* HgSiF6 (space group R-3): DFT (PBEsol) CBM effective mass 0.66 m0
* AgCsTe (space group No. 187): vdW-DF3-opt2 CBM effective mass 0.07 m0
* Pb3HgS2Te2 (space group No. 8): HISS CBM effective mass 0.18 m0
* ZnCuRbSe2 (space group No. 67): DFT (r2SCAN) CBM effective mass 0.28 m0
* AlGaSe2 (space group No. 62): TASK CBM effective mass 0.47 m0
* Be4HgCdS6 (space group No. 156): MGGAC CBM effective mass 0.60 m0
* SnTiHfO6 (space group No. 149): DFT (r2SCAN) CBM effective mass 0.92 m0
* MoZnSrBaO6 (space group No. 216): DFT (PBEsol) CBM effective mass 1.47 m0